amorphous oxide of Ga and Zn in the atomic ratio 1:1, O atom (neighbours Ga at 1.88 Å (which has 5 O), Ga at 1.89 Å (4 O), Zn at 1.95 Å (5 O), Zn at 2.47 Å (5 O)), pristine, quenched model 7 by LAK ΔSCF on r2SCAN geometries (remark: not checked against measurements; a learned potential made the glass) → O 1s core-level binding energy shift relative to the O average in the defect-free film -0.41 eV